First-principles data

According to ωB97M(2)//PBE0-D3(BJ), the gas-phase reaction SiH3(NHiPr) → SiH2 + iPrNH2 (remark: not checked against measurements) has an activation enthalpy at 298 K (one step) of 289.9 kJ/mol.
According to PW6B95-D3(BJ)//ωB97X-D3(BJ), the gas-phase reaction NH3 + SiF(OSiH3)3 → HF + Si(NH2)(OSiH3)3 (second reactant: a molecular model of a fluoride; surface modeled: silica) (remark: not checked against measurements) has an activation enthalpy at 298 K (from separated reactants, singlet path) of 88.2 kJ/mol.
At the PW6B95-D3(BJ)//ωB97X-D3(BJ) level, the homogeneous gas-phase addition reaction Ir(acac)(1,5-COD) + SiH4 → IrH(SiH3)(acac)(1,5-COD) (acac: acetylacetonate, cod: 1,5-cyclooctadiene) (remark: the same calculation in ωB97M-V missed its lab check on activation energies) shows an activation enthalpy at 298 K (from separated reactants, singlet path) of 25.5 kJ/mol.
At the PW6B95-D3(BJ)//ωB97X-D3(BJ) level, the exchange reaction RuCl2(CO)3(g) + Si2H6(g) → RuHCl(CO)3(g) + SiH3SiH2Cl(g) (remark: not checked against measurements) shows an activation enthalpy at 298 K (from separated reactants, singlet path) of -54.7 kJ/mol.
At the PBE0-D3(BJ) level, the gas-phase reaction Zr(OiPr)4 + H2S → Zr(OiPr)3(SH) + iPrOH (remark: not checked against measurements; the saddle lies below the separated products; the barrier from the reactants' complex may be much higher) shows an activation enthalpy at 298 K (one step, from separated reactants) of -2.7 kJ/mol and an activation entropy at 298 K and 1 bar (one step, from separated reactants) of -184 J/(mol K).
At the ωB97M-V//PBE0-D3(BJ) level, the gas-phase reaction Ge(dmamp)2 + H2O → Ge(OH)(dmamp) + Hdmamp (dmamp: 1-dimethylamino-2-methyl-2-propoxo) (remark: not checked against measurements; the barrier from the reactants' complex may be much higher) shows an activation enthalpy at 298 K (one step, from separated reactants) of 59.5 kJ/mol, a Gibbs energy of activation at 298 K and 1 bar (one step, from separated reactants) of 104 kJ/mol, a Gibbs energy of activation at 500 K and 1 bar (one step, from separated reactants) of 137 kJ/mol and a Gibbs energy of activation at 700 K and 1 bar (one step, from separated reactants) of 169 kJ/mol.
At the r²SCAN-D4//PBE0-D3(BJ) level, the gas-phase reaction Zr(vinyl)(OMe)3 → ZrH(OMe)3 + C2H2 (remark: not checked against measurements; the saddle lies below the separated products) shows an activation enthalpy at 298 K (one step) of 188.6 kJ/mol.
According to r²SCAN-D4//ωB97X-D3(BJ), the gas-phase reaction HCl + SiH(NH2)3 → H2 + SiCl(NH2)3 (second reactant: a molecular model of a hydride on nitride; surface modeled: silicon nitride) (remark: not checked against measurements) has an activation enthalpy at 298 K (from separated reactants, singlet path) of 66.7 kJ/mol.
At the r²SCAN-D4//PBE0-D3(BJ) level, the gas-phase reaction SiF4 + NH3 → SiF3(NH2) + HF (remark: not checked against measurements; the barrier from the reactants' complex may be much higher) shows an activation enthalpy at 298 K (one step, from separated reactants) of 92.1 kJ/mol.
At the PW6B95-D3(BJ)//ωB97X-D3(BJ) level, the addition reaction WO2Cl2 + SiH4 → WO(SiH3)(OH)Cl2 in the gas phase (remark: not checked against measurements) shows an activation enthalpy at 298 K (from separated reactants, singlet path) of 156.5 kJ/mol.
At the r²SCAN-D4//PBE0-D3(BJ) level, the gas-phase reaction SiH2Br2 + HF → SiH2FBr + HBr (remark: not checked against measurements; the barrier from the reactants' complex may be much higher) shows an activation enthalpy at 298 K (one step, from separated reactants) of 84.6 kJ/mol.
According to r²SCAN-D4//ωB97X-D3(BJ), the gas-phase abstraction Ir(EtCp)(chd) + CH3 → Ir(cyclo[C(CHCH3)CHCHCHCH])(chd) + CH4 (chd: 1,3-cyclohexadiene) (remark: the same calculation in ωB97M-V missed its lab check on activation energies) has an activation enthalpy at 298 K (from separated reactants, doublet path) of 21.0 kJ/mol.
At the CCSD(T)//PBE0-D3(BJ) level, the gas-phase reaction Si(NMe2)3(NiPr2) → SiH(NMe2)3 + iPrN=CMe2 (remark: not checked against measurements) shows an activation enthalpy at 298 K (one step) of 311.4 kJ/mol.
At the ωB97M-V//PBE0-D3(BJ) level, the gas-phase reaction MoO2Br2 + H2 → MoO2HBr + HBr (remark: not checked against measurements) shows an activation enthalpy at 298 K (one step, from separated reactants) of 148.9 kJ/mol, a Gibbs energy of activation at 298 K and 1 bar (one step, from separated reactants) of 181 kJ/mol, a Gibbs energy of activation at 500 K and 1 bar (one step, from separated reactants) of 205 kJ/mol and a Gibbs energy of activation at 700 K and 1 bar (one step, from separated reactants) of 229 kJ/mol.
At the ωB97M(2)//PBE0-D3(BJ) level, the gas-phase reaction Te(NHMe)2 → TeH(NHMe) + HN=CH2 (remark: not checked against measurements) shows an activation enthalpy at 298 K (one step) of 205.9 kJ/mol.
According to PBE0-D3(BJ), the gas-phase reaction GaH2(tBu) → GaH3 + Me2C=CH2 (remark: the same calculation in ωB97M-V missed its lab check) has an activation enthalpy at 298 K (one step) of 128.2 kJ/mol and an activation entropy at 298 K and 1 bar (one step) of -27 J/(mol K).
According to CCSD(T)//ωB97X-D3(BJ), the protolytic cleavage of a ligand from TiCl4 by CH3CH(CH3)OH yielding Ti(CH3CH(CH3)O)Cl3 and HCl in the gas phase (remark: the same calculation in ωB97M-V missed its lab check on activation energies; its basis overbinds saddles with such heavy atoms, so the barrier is probably too low) has an activation enthalpy at 298 K (from separated reactants, singlet path) of 11.9 kJ/mol.
According to PBE0-D3(BJ), the gas-phase reaction SnCl4 + H2S → SnCl3(SH) + HCl (remark: not checked against measurements; the barrier from the reactants' complex may be much higher) has an activation enthalpy at 298 K (one step, from separated reactants) of 54.5 kJ/mol and an activation entropy at 298 K and 1 bar (one step, from separated reactants) of -137 J/(mol K).
According to ωB97M(2)//PBE0-D3(BJ), the gas-phase reaction As(OEt)3 + NH3 → As(NH2)(OEt)2 + EtOH (remark: not checked against measurements; the barrier from the reactants' complex may be much higher) has an activation enthalpy at 298 K (one step, from separated reactants) of 95.7 kJ/mol.
At the ωB97M(2)//PBE0-D3(BJ) level, the gas-phase reaction V(OtBu)4 + NH3 → V(NH2)(OtBu)3 + tBuOH (remark: not checked against measurements; the barrier from the reactants' complex may be much higher) shows an activation enthalpy at 298 K (one step, from separated reactants) of 83.5 kJ/mol.
At the ωB97M-V//PBE0-D3(BJ) level, the gas-phase reaction GaMe2Cl + HF → GaMe2F + HCl (remark: not checked against measurements; the saddle lies below the separated products; the reactants first form a complex; the barrier from the reactants' complex may be much higher) shows an activation enthalpy at 298 K (one step, from separated reactants) of -5.4 kJ/mol, a Gibbs energy of activation at 298 K and 1 bar (one step, from separated reactants) of 36 kJ/mol, a Gibbs energy of activation at 500 K and 1 bar (one step, from separated reactants) of 66 kJ/mol and a Gibbs energy of activation at 700 K and 1 bar (one step, from separated reactants) of 95 kJ/mol.
According to r²SCAN-D4//PBE0-D3(BJ), the gas-phase reaction SeEt2 + H2O → SeEt(OH) + C2H6 (remark: not checked against measurements; the barrier from the reactants' complex may be much higher) has an activation enthalpy at 298 K (one step, from separated reactants) of 319.5 kJ/mol.
According to r²SCAN-D4//PBE0-D3(BJ), the gas-phase reaction B(NEt2)3 + H2S → B(NEt2)2(SH) + HNEt2 (remark: not checked against measurements; the barrier from the reactants' complex may be much higher) has an activation enthalpy at 298 K (one step, from separated reactants) of 67.6 kJ/mol.
At the ωB97M-V//ωB97X-D3(BJ) level, the gas-phase silylation Cu(iPr-amd) + Si2H6 → Cu(SiH3) + SiH3N(C(CH3)(NCH(CH3)2))(CH(CH3)2) (iPr-amd: N,N'-diisopropylacetamidinate) (remark: not checked against measurements) shows an activation enthalpy at 298 K (from separated reactants, singlet path) of -40.6 kJ/mol.
According to r²SCAN-D4//ωB97X-D3(BJ), the gas-phase oxidative addition of NH3 to RhCl(PF3) to form RhH(NH2)Cl(PF3) (remark: the same calculation in ωB97M-V missed its lab check on activation energies) has an activation enthalpy at 298 K (from separated reactants, singlet path) of -31.1 kJ/mol.
According to r²SCAN-D4//ωB97X-D3(BJ), the gas-phase formation of Ti(SiCl3)I3 and SiCl3I from TiI4 and Si2Cl6 by silylation (remark: not checked against measurements) has an activation enthalpy at 298 K (from separated reactants, singlet path) of 236.6 kJ/mol.
According to PBE0-D3(BJ), the gas-phase reaction Hf(tBu)(OMe)3 → HfH(OMe)3 + Me2C=CH2 (remark: not checked against measurements) has an activation enthalpy at 298 K (one step) of 147.3 kJ/mol and an activation entropy at 298 K and 1 bar (one step) of -2 J/(mol K).
At the ωB97M-V//PBE0-D3(BJ) level, the gas-phase reaction TeH(OMe) → Te + MeOH (remark: not checked against measurements; the products need a change of spin) shows an activation enthalpy at 298 K (one step) of 163.1 kJ/mol, a Gibbs energy of activation at 298 K and 1 bar (one step) of 165 kJ/mol, a Gibbs energy of activation at 500 K and 1 bar (one step) of 167 kJ/mol and a Gibbs energy of activation at 700 K and 1 bar (one step) of 169 kJ/mol.
At the ωB97M-V//PBE0-D3(BJ) level, the gas-phase reaction NbF5 + H2 → NbHF4 + HF (remark: not checked against measurements; the saddle lies below the separated products) shows an activation enthalpy at 298 K (one step, from separated reactants) of 150.1 kJ/mol, a Gibbs energy of activation at 298 K and 1 bar (one step, from separated reactants) of 183 kJ/mol, a Gibbs energy of activation at 500 K and 1 bar (one step, from separated reactants) of 206 kJ/mol and a Gibbs energy of activation at 700 K and 1 bar (one step, from separated reactants) of 230 kJ/mol.
According to PBE0-D3(BJ), the gas-phase reaction Sr(NEtMe)2 → SrH(NEtMe) + MeN=CHMe (remark: not checked against measurements; the saddle lies below the separated products) has an activation enthalpy at 298 K (one step) of 91.2 kJ/mol and an activation entropy at 298 K and 1 bar (one step) of 11 J/(mol K).
At the PBE0-D3(BJ)//ωB97X-D3(BJ) level, the gas-phase abstraction Ir(EtCp)(chd) + CH3 → Ir(cyclo[C(CH2CH2)CHCHCHCH])(chd) + CH4 (chd: 1,3-cyclohexadiene) (remark: the same calculation in ωB97M-V missed its lab check on activation energies) shows an activation enthalpy at 298 K (from separated reactants, doublet path) of 42.6 kJ/mol.
According to ωB97M-V//PBE0-D3(BJ), the gas-phase reaction MoCpH(CO)3 + NH3 → MoH(NH2)(CO)3 + CpH (remark: not checked against measurements; the saddle lies below the separated products; the barrier from the reactants' complex may be much higher) has an activation enthalpy at 298 K (one step, from separated reactants) of 215.7 kJ/mol, a Gibbs energy of activation at 298 K and 1 bar (one step, from separated reactants) of 262 kJ/mol, a Gibbs energy of activation at 500 K and 1 bar (one step, from separated reactants) of 295 kJ/mol and a Gibbs energy of activation at 700 K and 1 bar (one step, from separated reactants) of 327 kJ/mol.